LiAlI$_4$ (lithium tetraiodoaluminate) in I$\bar{4}$ by r²SCAN shifted to the HSE06 gap with spin–orbit coupling -> direct absorption onset at α = 1 μm⁻¹ 4.46 eV, theoretical absorption edge offset above E$_g$ 0.13 eV, direct absorption onset at α = 10 μm⁻¹ 4.70 eV, absorption coefficient at 589 nm from direct transitions 0.00 per μm, photovoltaic efficiency limit of a 0.5 μm film from direct optical transitions 0.0 %
TmNd$_2$K$_3$Se$_6$ in C2/m by r²SCAN+rVV10 shifted to the HSE06 gap (remark: 4f levels left out) -> direct absorption onset at α = 1 μm⁻¹ 3.34 eV, theoretical absorption edge offset above E$_g$ 0.68 eV, direct absorption onset at α = 10 μm⁻¹ 3.46 eV, absorption coefficient at 589 nm from direct transitions 0.00 per μm, photovoltaic efficiency limit of a 0.5 μm film from direct optical transitions 1.7 %
C$_6$H$_8$CdN$_{10}$O$_4$ in C2/c by r²SCAN+rVV10 shifted to the HSE06 gap -> direct absorption onset at α = 1 μm⁻¹ 5.75 eV, theoretical absorption edge offset above E$_g$ 0.02 eV, direct absorption onset at α = 10 μm⁻¹ 5.78 eV, absorption coefficient at 589 nm from direct transitions 0.00 per μm, photovoltaic efficiency limit of a 0.5 μm film from direct optical transitions 0.0 %
LiFrF$_2$ in C2/c by r²SCAN shifted to the HSE06 gap with spin–orbit coupling -> direct absorption onset at α = 1 μm⁻¹ 7.55 eV, theoretical absorption edge offset above E$_g$ 0.06 eV, direct absorption onset at α = 10 μm⁻¹ 8.51 eV, absorption coefficient at 589 nm from direct transitions 0.00 per μm, photovoltaic efficiency limit of a 0.5 μm film from direct optical transitions 0.0 %